DFT results

Calculations on gaseous Cu(NHMe) (name: (methylamido)copper) with ωB97M-V//ωB97X-D3(BJ) yield an E(cation//cation) − E(cation//neutral) of -0.38 eV and a negative-ion energy change on relaxing from the neutral's geometry of -0.03 eV.
Calculations on gaseous Ga(EtCp)Me (name: (ethylcyclopentadienyl)(methyl)gallium) with ωB97M-V//ωB97X-D3(BJ) yield an E(cation//cation) − E(cation//neutral) of -1.63 eV and a ΔE_relax of the anion (neutral geometry → rearranged minimum) of -0.81 eV.